First-principles data

formula	system	functional	remark	result
a shorted capacitor of wurtzite Ga0.67Sc0.33N (0001) between Ni-ended NiAl(001) electrodes	8 cation planes thick, ordered alloy with zigzag chains of the rarer cation, CsCl-type NiAl strained to fit the film, abrupt single-domain model	r2SCAN+rVV10	the same calculation in HSE06 missed its lab check	electron injection barrier at the electrode from which the polarization points away 2.01 eV; Φ_n (P pointing toward the interface) 1.60 eV; hole Schottky barrier height with polarization pointing away from the interface 1.46 eV; hole barrier Φ_h at the interface with positive bound polarization charge 1.87 eV
Ir(111)/Pca2_1-Hf0.5Zr0.5O2(111)/Ir(111) junction in short circuit	6 cation planes thick, ordered alloy, fcc Ir strained to fit the film, abrupt single-domain model, polarization counted from cubic fluorite, with 1/2 F added for each outermost cation at its top interface, polarized toward the top interface	TASK on r2SCAN+rVV10 geometries	the same calculation in HSE06 missed its lab check	electron injection barrier at the electrode from which the polarization points away 2.65 eV; Φ_n (P pointing toward the interface) 2.96 eV; hole Schottky barrier height with polarization pointing away from the interface 2.72 eV; hole barrier Φ_h at the interface with positive bound polarization charge 2.42 eV
MFM capacitor at 0 V (ferroelectric: tetragonal P4mm BaTiO3 (001), both electrodes: Pd (001))	17 cation planes thick, ending in BaO, fcc Pd strained to fit the film, abrupt single-domain model	self-consistent HSE06 on r2SCAN+rVV10 geometries	the same calculation in HSE06 missed its lab check; a hybrid is unreliable in the metal	electron injection barrier at the electrode from which the polarization points away 1.72 eV; Φ_n (P pointing toward the interface) 1.43 eV; hole Schottky barrier height with polarization pointing away from the interface 1.60 eV; hole barrier Φ_h at the interface with positive bound polarization charge 1.89 eV
a shorted capacitor of polar (Pca21) ZrO2 (001) between V-ended VN(111) electrodes	8 cation planes thick, rock-salt VN strained to fit the film, abrupt single-domain model, polarization counted from cubic fluorite	PBEsol with a finer k-mesh on r2SCAN+rVV10 geometries	the same calculation in HSE06 missed its lab check; the electrode is strained by up to 5.0%	Φ_n (P pointing toward the interface) 1.30 eV
TaN(111)(Ta-terminated)/Hf0.5Zr0.5O2(001)/TaN(111)(Ta-terminated) supercell in short circuit, with Hf0.5Zr0.5O2 in the monoclinic P21/c phase	8 cation planes thick, ordered alloy, clamped to the polar phase's lattice, twofold axis a along the polar phase's long axis, rock-salt TaN strained to fit the film, abrupt single-domain model	RPBE on r2SCAN+rVV10 geometries	the same calculation in HSE06 missed its lab check	Φ_Bn averaged over both interfaces 0.35 eV; mean VBO of the two electrode interfaces (E_F − E_V) 3.59 eV
shorted metal-ferroelectric-metal structure of Pca2_1 HfO2(001) with Ti-terminated TiN(111) as top and bottom electrodes	8 cation planes thick, rock-salt TiN strained to fit the film, abrupt single-domain model, polarization counted from cubic fluorite, with 1/2 O added and 1/2 H added for each outermost cation at its top interface, polarized away from the top interface	HSE06 band edges on the r2SCAN+rVV10 line-up	this method missed its lab check	electron injection barrier at the electrode from which the polarization points away 1.53 eV; Φ_n (P pointing toward the interface) 1.68 eV; hole Schottky barrier height with polarization pointing away from the interface 4.62 eV; hole barrier Φ_h at the interface with positive bound polarization charge 4.47 eV
ferroelectric Pca2_1 HfO2(001) film sandwiched between Mo(110) electrodes under short-circuit conditions	8 cation planes thick, bcc Mo strained to fit the film, abrupt single-domain model, polarization counted from cubic fluorite, with 1/2 O added for each outermost cation at its top interface, polarized away from the top interface	PBEsol with a finer k-mesh on r2SCAN+rVV10 geometries	the same calculation in HSE06 missed its lab check	electron injection barrier at the electrode from which the polarization points away 1.51 eV; Φ_n (P pointing toward the interface) 2.12 eV; hole Schottky barrier height with polarization pointing away from the interface 2.90 eV; hole barrier Φ_h at the interface with positive bound polarization charge 2.29 eV
shorted metal-ferroelectric-metal structure of Pca2_1 Hf0.5Zr0.5O2(001) with Ti-terminated TiN(111) as top and bottom electrodes	8 cation planes thick, ordered alloy, rock-salt TiN strained to fit the film, abrupt single-domain model, polarization counted from cubic fluorite, with Al in place of the metal of the electrode's first plane at its top interface, polarized toward the top interface	r2SCAN+rVV10	the same calculation in HSE06 missed its lab check; electrons in the film probably pin an interface's barrier; the film became distorted at an interface	electron injection barrier at the electrode from which the polarization points away 0.98 eV; Φ_n (P pointing toward the interface) 0.27 eV; hole Schottky barrier height with polarization pointing away from the interface 3.62 eV; hole barrier Φ_h at the interface with positive bound polarization charge 4.34 eV
shorted metal-ferroelectric-metal structure of Pca2_1 HfO2(001) with Zr-terminated ZrB2(0001) as top and bottom electrodes	8 cation planes thick, AlB2-type ZrB2 strained to fit the film, abrupt single-domain model, polarization counted from cubic fluorite	RPBE on r2SCAN+rVV10 geometries	the same calculation in HSE06 missed its lab check	electron injection barrier at the electrode from which the polarization points away 1.08 eV; Φ_n (P pointing toward the interface) 0.46 eV; hole Schottky barrier height with polarization pointing away from the interface 3.45 eV; hole barrier Φ_h at the interface with positive bound polarization charge 4.07 eV
shorted thin-film capacitor of wurtzite-structured Zn0.67Mg0.33O(0001) with Ti-terminated TiC(111) as top and bottom electrodes	8 cation planes thick, ordered alloy with zigzag chains of the rarer cation, rock-salt TiC strained to fit the film, single domain	PBEsol with a finer k-mesh on r2SCAN+rVV10 geometries	the same calculation in HSE06 missed its lab check; the electrode is strained by up to 6.1%; an interface reacted; carriers spilled into the film in r2SCAN+rVV10, so barriers and fields reflect a pinned band edge, not the interface	electron injection barrier at the electrode from which the polarization points away -1.00 eV; Φ_n (P pointing toward the interface) -0.06 eV; hole Schottky barrier height with polarization pointing away from the interface 2.60 eV; hole barrier Φ_h at the interface with positive bound polarization charge 1.66 eV
ferroelectric Pca2_1 HfO2(111) film sandwiched between Ru(0001) electrodes under short-circuit conditions	6 cation planes thick, hcp Ru strained to fit the film, abrupt single-domain model, polarization counted from cubic fluorite, with 1 O added for each outermost cation at its top interface, polarized toward the top interface	HSE06 band edges on the r2SCAN+rVV10 line-up	this method missed its lab check	electron injection barrier at the electrode from which the polarization points away 2.58 eV; Φ_n (P pointing toward the interface) 3.45 eV; hole Schottky barrier height with polarization pointing away from the interface 3.55 eV; hole barrier Φ_h at the interface with positive bound polarization charge 2.68 eV
MFM capacitor of tetragonal (P4mm) PbZr0.5Ti0.5O3 (001) with its Ni-terminated NiAl(001) top and bottom electrodes shorted	16 cation planes thick, ending in (Zr,Ti)O2 below and PbO above, ordered alloy, CsCl-type NiAl strained to fit the film, abrupt single-domain model, polarized away from the top interface	PBEsol on r2SCAN+rVV10 geometries	the same calculation in HSE06 missed its lab check; carriers spilled into the film in r2SCAN+rVV10, so barriers and fields reflect a pinned band edge, not the interface	electron injection barrier at the electrode from which the polarization points away 1.41 eV; Φ_n (P pointing toward the interface) -0.20 eV; hole Schottky barrier height with polarization pointing away from the interface 1.01 eV; hole barrier Φ_h at the interface with positive bound polarization charge 2.62 eV